Simulation summary

According to PBE0@PBE, CdF₂ [P4₂/mnm, #136] (+2.4% biaxial strain in the (001) plane, other dimensions held) has a calculated E_gap of 5.7 eV. Measurements on unstrained CdF2 (Fm-3m) find a band gap of 8.0 eV (approximate).
According to PET-OMAD-S (machine-learned potential), CHf₂N [C2, #5] (+0.75% biaxial strain in the (001) plane) has an E_strained − E_unstrained of 1.950 meV/atom and an average in-plane stress (σ_xx + σ_yy)/2 (tensile > 0) of 3.502 GPa.
According to MACE-MPA-0 (machine-learned potential), Al2AsSb [P-4m2] (-2% biaxial strain in the (001) plane) has a lowest ω_opt(Γ) (< 0 if imaginary) of 81.43 cm^-1.
At the DFT (r2SCAN) level, AlBiLa₂O₆ [P4/mmm, #123] shows a formation energy of -2.5 eV per atom.
At the PBE+U level, CsF₅Na₂Ni [P4/mbm, #127] shows a maximum site-projected spin moment of 1.780 Bohr magnetons.
According to DFT (PBE), Ge₂HfO₈Zr [P2, #3] (-0.5% biaxial strain in the (100) plane) has a calculated E_gap of 3.0 eV.
At the DFT (LDA) level, AgLuP₂Zn [P3m1, #156] shows a cell volume per atom of 18 Å3/atom.
At the PBE+U level, Cr₂O₉SrTa₂ [Aea2, #41] shows a maximum site-projected spin moment of 2.990 Bohr magnetons.